First-principles data

According to MACE-MPA-0 (machine-learned potential), CdGa3MgO8Sc [R3m] has a C44 of 50.24 GPa, a Poisson's ratio (Voigt–Reuss–Hill average) of 0.328, a longitudinal wave velocity of the polycrystalline aggregate of 6.623 km/s, a shear sound speed (polycrystalline) of 3.353 km/s and a Debye temperature from elastic wave velocities of 492.3 K.